unsupported 5-cation-layer HfO2 (111) slab cleaved from the centrosymmetric orthorhombic Pbcn phase, orientation given for a 4.9 × 5.7 × 5.2 Å bulk cell, top and bottom each with 2 × (O exchanged for 2 F) per 48 Å² / r2SCAN+rVV10 (remark: not checked against measurements) / σ_surf along the 7.15 Å cell vector (tension-positive convention) 0.76 N/m / surface stress in the in-plane direction orthogonal to the 7.15 Å edge of the surface cell (positive values tensile) 0.61 N/m / absolute in-plane shear surface stress parallel to the 7.15 Å cell edge 0.07 N/m